Sr₂CuS₂O (Immm)
functional: MACE-MPA-0 (machine-learned potential)
elastic Debye temperature θD: 277.1 K

K3AgAu2As2 (C2/m)
functional: DFT-HSE06
elastic Debye temperature θD: 142.9 K

sodium silver lead selenide (NaAgPbSe₂) (P2/c)
functional: SevenNet-l3i5 (machine-learned potential)
elastic Debye temperature θD: 126.2 K

V₅Al intermetallic (Cmmm)
functional: HSEsol
elastic Debye temperature θD: 486.2 K

ReW₂Ni₁₂ intermetallic (I4/m)
functional: MACE-MPA-0 (machine-learned potential)
elastic Debye temperature θD: 437.3 K

Ag4TeSe2S3 (C2/m)
functional: PET-OMat-S (machine-learned potential)
elastic Debye temperature θD: 209.2 K

ScAl2GaO6 (R3)
functional: DFT-PBEsol
elastic Debye temperature θD: 752.5 K

RhPt3In (Cmcm)
functional: DFT-PBEsol
elastic Debye temperature θD: 280.8 K

Cs5AgBr4 (I4/mmm)
functional: DFT-PBEsol
elastic Debye temperature θD: 106.2 K

ZrNbMn₂ intermetallic (Fm3̄m)
functional: DFT-PBEsol
elastic Debye temperature θD: 394.9 K

HfTa₆Mo₂ intermetallic (C2/m)
functional: DFT-PBEsol
elastic Debye temperature θD: 278.8 K

CdGePAs (Cc)
functional: DFT-PBEsol
elastic Debye temperature θD: 292.6 K

francium copper silver antimonide (Fr₃Cu₂AgSb₂) (C2/m)
functional: N12
elastic Debye temperature θD: 97.70 K

CoCu₃Ni intermetallic (Cm)
functional: PET-OMat-S (machine-learned potential)
elastic Debye temperature θD: 397.7 K

In₂Ga₃P₃S₃ (Pmm2)
functional: DFT-PBEsol
elastic Debye temperature θD: 284.0 K

BaCa3Sb2O (I4mm)
functional: DFT (LDA)
elastic Debye temperature θD: 273.5 K